r2SCAN+rVV10 gives the reaction In-O + NH3 → In-NH2 + H-O of one molecule with one In-O bond in non-crystalline In₂O₃ (reaction at the bond whose TS lies lowest of those examined) (remark: barely checked against measurements; a learned potential made the glass; probably about 0.2 eV too low, to judge by coupled cluster on molecules; the search is unsure in glasses with a metal) a reaction barrier measured from the molecule's most stable state beside the bond of 0.31 eV.
ωB97M-V/SMD//B3LYP-D4 predicts that Si-Ge bond breaking by H2O, with assistance from NH₃, in the water-solvated Si(GeH₃)₃-GeH₃ cluster model of SiGe (3 extra explicit H2O, [etchant] = 1 M, associative pathway) (remark: this method missed its lab check) has a ΔGRC relative to isolated reactants (T = 25 °C) of 27.3 kJ/mol, a Gibbs free energy of the first transition state (Si-O bond formation and H transfer) relative to the separated reactants at 25 °C of 88.1 kJ/mol, a Gibbs energy change from the separated reactants to the first intermediate (adduct) at 25 °C of 73.1 kJ/mol, a ΔG‡(TS2) with respect to the separated reactants for Si–Ge bond scission at 25 °C of 90.7 kJ/mol, a relative Gibbs energy ΔG of INT2 (bond cleaved, incoming group bound to the central atom, 25 °C, separated reactants as zero) of 62.2 kJ/mol and a Gibbs free energy of TS3 (H transfer) relative to the separated reactants at 25 °C of 75.4 kJ/mol.